With r2SCAN, we obtain for ordered MgS0.5Se0.375Te0.125 [P3m1, trigonal] a lattice constant a of 4.142 Å and a lattice constant c of 27.08 Å.
With PBE, we obtain for neutral As on the Ga site (As_Ga) in InGaNAs [R3m, rhombohedral] (28-atom supercell, elemental reference states) a defect formation energy of 1.78 eV.
With LAK, we obtain for the (100) face of stishovite (SiO2) (film 10.5 angstroms in thickness) an electron affinity of 3.66 eV. Experiment gives SiO2 (phase not stated) an electron affinity of 0.9 eV.
With HSE06+D3(BJ), we obtain for a neutral missing Cd atom (v_Cd) in ordered Mg0.5Cd0.25Zn0.25O [P3m1, trigonal] (32-atom supercell) a theoretical widest gap near the Fermi level of 1.652 eV, a theoretical gap between filled and empty levels of 0.384 eV, a net spin moment of the cell of 2 μB and a largest spin moment on one atom of 0.546 μB.